DFT results

Calculations on Co2NiIn (I4/mmm, #139) (+2.4% equibiaxial strain in (001)) with rVV10 yield a magnetic moment of 0.76 Bohr magnetons per atom.
Calculations on GdIr2B2 (Fddd, #70) with PBE+U yield a magnetic moment of 1.46 Bohr magnetons per atom.
With PBE, we obtain for AgIrCo2 (P4/mmm, #123) a magnetic moment of 1.14 Bohr magnetons per atom.
Calculations on RbK3V2O6 (P63/mcm, #193) with PBE+U yield a magnetic moment of 0.17 Bohr magnetons per atom.